crystal  space group  case  observed  theory  remark  result
Te₂SeSO₈  No. 8  +0.5% uniaxial deformation along [010]  -  PBEsol  -  atomic volume 15.1 Å³ per atom
CSe2  P42/mnm  -  -  LDA  doubtful  directionally averaged hole effective mass (harmonic mean) 0.945 m₀
platinum(IV) sulfide  No. 14  -  PtS2 (P-3m1): band gap = 0.95 eV (layer-type structure)  HSE06  -  calculated bandgap energy 2.41 eV
InAl₅P₂As₄  No. 156  under 2 GPa pressure  -  PBEsol  -  CBM effective mass 0.34 m₀
ZrMo2O8  P-3m1  +2% uniaxial strain along [1-100]  -  GLLB-SC  -  CBM effective mass 1.08 m₀
ZrTaNbWS₈  No. 8  -  -  rev-vdW-DF2  -  atomic volume 19.7 Å³ per atom
Cd₂Mg₄Se₃Te₃  No. 156  -  -  M06-SX  -  calculated Eg (direct) 1.686 eV
SrEu₄Ag₅  No. 123  -  -  PBEsol  -  theoretical density 7.872 g/cm^3; mean nearest-neighbour distance 3.214 Å; a-axis lattice constant 3.753 Å; unit-cell parameter c 18.49 Å; ⟨dNN⟩ (Eu site, 14-fold coordination) 3.431 Å
Ag2Li2TiS4  C2  -  -  HSE06  -  calculated bandgap energy 2.59 eV
NpAl₃  No. 221  +1.5% uniaxial deformation along [110]  -  PBEsol  not the ground state  magnetic moment 0.97 Bohr magnetons per atom
Hf2NbGa2  P4/mbm  on the lattice of Ta2NbGa2  -  PET-OMat-S (machine-learned potential)  -  bulk modulus B0 196 GPa
CrHfF₆  No. 139  under 9 GPa pressure  -  N12  -  largest single-site spin moment (m_max) 3.647 Bohr magnetons
Cd₄S₃Se  No. 26  -  -  PBEsol  -  total-energy difference E − E(ordered Pmn21) 0.222 meV per atom
Ba₃SrGe₂O₈  No. 38  +3% shear, axes [100] and [010]  -  HSE06  -  calculated Eg (direct) 4.421 eV; strain energy 2.277 meV per atom; shearing stress (τ) 1.701 GPa
Sr₂Mg₂SiGe  No. 99  -  -  r²SCAN  -  calculated bandgap energy 0.00 eV
SrCaTi₂O₆  No. 121  same cell size and shape as SrCaHf₂O₆  -  PBEsol  -  CBM effective mass 0.80 m₀